ωB97X-D3(BJ) gives the reactant complex of the gas-phase reaction Ru(EtCp)2 + Si(OH)(NH2)3 → Ru(OSi(NH2)3)(EtCp) + EtCpH (singlet; second reactant: a molecular model of a silanol on nitride; surface modeled: silicon nitride; EtCpH: 1-ethylcyclopentadiene) a H-C internuclear distance for the bond formed in going from reactants to products of 2.57 Å and a MBO of the H–C bond that forms in the reaction of 0.02.